First-principles data

## ScPtGa in Pnma, r2SCAN structure, axes b < a < c
HSE06 hybrid DFT results
(ρ₀λ)_a, constant mean free path: 9.85 ×10⁻¹⁶ Ω m²
resistivity–mean free path product for transport along b, constant-λ approximation: 14.4 ×10⁻¹⁶ Ω m²
ρλ along the c axis at constant λ: 22.4 ×10⁻¹⁶ Ω m²
ρλ product (constant mean free path, from the direction-averaged conductivity): 13.9 ×10⁻¹⁶ Ω m²

## the intrinsic stacking fault on (111) in a random zinc-blende GaAs0.917Bi0.083 alloy, without segregation
HSE06 on r2SCAN geometries results
remark: the same calculation in r2SCAN missed its lab check
γ_SF: 44.5 mJ/m²

## a regular Hf-O bond near the interface of amorphous HfO2 on amorphous SiO2, 2.1 Å into the amorphous HfO2 from interface 1, total charge 0, reaction: Hf-O + HF → Hf-F + H-O
r2SCAN meta-GGA results
remark: one path at one site in one model; not checked against measurements
energy of the initial state with respect to the neutral site plus free HF: -0.10 eV
apparent reaction barrier measured from the isolated neutral site and gaseous HF: 1.02 eV
final-state energy relative to the isolated neutral site and gas-phase HF: 0.98 eV

## vacuum-separated ZrO2 (-101) slab containing 8 cation layers and constructed from the monoclinic structure (space group P21/c), double-sided H2O adsorption, 5 per side per 35 Å² cell
one-shot HSE06 on r2SCAN+rVV10 orbitals and geometries results
remark: not checked against measurements; some molecules are loosely bound and turn easily; sensitive to the arrangement of H; the k-mesh can miss a band edge
IP (average of both sides): 7.01 eV
depth of the conduction band minimum below the vacuum level, averaged over both faces: 1.62 eV
theoretical band gap (counting any surface states): 5.39 eV